Q: What does r²SCAN+rVV10 give for the neutral V_Cd defect (site 3 of 3) in Cd3InAlO6 in R3m, No. 160 (33-atom supercell, elemental reference states)?
A: The E_f is 5.73 eV.

Q: What does r²SCAN give for La3PSe2(010) in C2/m, No. 12 (film 6.4 angstroms in thickness)?
A: The DOS within ~0.2 eV of EF is 0.387 states/eV per atom.

Task: estimate the HSE result for a neutral S vacancy in CdHg3S2Te2 in Amm2 (32-atom cell).
Answer: computed largest eigenvalue gap in the neighborhood of the Fermi level 0.961 eV and computed occupied-unoccupied gap 0.961 eV

Q: What does HSE03 give for Y substituting for La in La3IrIn3Sn2 in P-62m (11.1% Y)?
A: The DOS within ~0.4 eV of EF is 0.288 states/eV per atom.

Q: What does HSE12 give for ZnAg in Fd-3m, No. 227?
A: The incompressibility is 88 GPa.

Q: What does r²SCAN give for the Sb_Ge defect (5-fold site) in Ca2Ir4ZnGe3 in C222, No. 21 (sublattice concentration 1/9)?
A: The lattice constant a is 5.929 Å, the unit-cell parameter b is 5.926 Å, the unit-cell parameter c is 10.31 Å, the average distance from the dopant site to its 5 nearest neighbors is 2.579 Å and the lattice volume change on a per-atom basis is 1.571 %.

Task: estimate the r²SCAN result for the neutral V_Zr defect in LaZrPd6 in P4/mmm, No. 123 (32-atom simulation cell) (remark: doubtful).
Answer: DOS within ~0.4 eV of EF 0.406 states/eV per atom

Q: What does r²SCAN give for Y substituting for Ca in BaCa in R-3m (1 in 16)?
A: The DOS within ~0.4 eV of EF is 1.442 states/eV per atom.

Task: estimate the GGA-PBEsol result for the neutral V_Ga defect (site 2 of 2) in GaAlP2 in Pmm2, No. 25 (48-atom simulation cell) (remark: doubtful: the moment doesn't fit the electron count, so bands are partly filled on this k-mesh).
Answer: cell spin magnetic moment 0.667 μB and largest local spin magnetic moment μ_spin 0.121 μB

Task: estimate the r²SCAN+D3(BJ)-ATM result for O substituting for C in HfZrC in P3m1 (1 in 9).
Answer: substitution energy E_sub -3.47 eV

Q: What does GGA-PBEsol give for the Ag_Pt defect in LaPt4Au8 in I4/mmm, No. 139 (25% Ag-doped)?
A: The DOS within ~0.4 eV of EF is 0.363 states/eV per atom.

Q: What does r²SCAN give for MoRh2(001) in Pnma, No. 62 (film 8.2 angstroms in thickness)?
A: The DOS within ~0.2 eV of EF is 0.755 states/eV per atom.

Q: What does MACE-MPA-0 (machine-learned potential) give for a neutral Te vacancy (next to 1 V and 2 Zr) in a sheet of Zr2VTe6 (27-atom cell, from the pure elements)?
A: The E_f is 1.47 eV.

Task: estimate the r²SCAN result for Ge5Si(001) in P21, No. 4 (d_slab = 11.8 Å, hydrogen termination).
Answer: E_vac − E_VBM 5.03 eV

Task: estimate the r²SCAN result for Ba2YS3 in C2/m.
Answer: lattice constant a 7.393 Å, unit-cell parameter b 12.78 Å, unit-cell parameter c 7.549 Å, density ρ 4.530 g/cm³, average nearest-neighbor distance ⟨dNN⟩ 2.911 Å and β angle of the conventional unit cell 109.1 degrees

Q: What does HSE give for Rh5Si3 in Pbam, No. 55?
A: The computed energy gap is 0.00 eV.

Task: estimate the PET-OMat-S (machine-learned potential) result for the Ni_Co defect in Ca2CoC2N2 in C2/c, No. 15 (sublattice concentration 1/4).
Answer: substitution energy E_sub 0.53 eV

Q: What does GGA-PBEsol give for the N_O defect (2-fold site) in Ca3Ga2O6 in I4/mmm, No. 139 (4.17% N-doped)?
A: The cell spin magnetic moment is 1 μB and the largest local spin magnetic moment μ_spin is 0.592 μB.

Task: estimate the LDA result for a thin (100)-oriented layer of W3MoC4 (thickness ≈ 7 Å, indexed as {11-20} in the underlying hexagonal cell, Cr substituted for the outermost Mo) (remark: doubtful).
Answer: largest local spin magnetic moment μ_spin 0.000 μB

Task: estimate the LDA result for the Bi_Zn defect in Ti2ZnN MAX phase (sublattice concentration 1/8) (remark: doubtful: it includes the strain energy of another functional's geometry).
Answer: substitution energy E_sub -0.73 eV

Q: What does r²SCAN+rVV10 give for the neutral V_Ni defect in Hf2NiSi2 in P4/mbm, No. 127 (30-atom supercell, elemental reference states) (remark: doubtful: it includes the strain energy of another functional's geometry)?
A: The E_f is 2.92 eV.

Task: estimate the r²SCAN result for the Co_Ge defect in A15 Mo3Ge (sublattice concentration 1/8).
Answer: substitution energy E_sub 1.07 eV

Q: What does LDA give for Rb2MgFeH6 in P-3m1, No. 164?
A: The incompressibility is 25 GPa.

Q: What does PET-MAD-S 1.6 (machine-learned potential) give for In8AlGaP6Sb4 in C2, No. 5?
A: The cell volume per atom is 28.0 A^3/atom.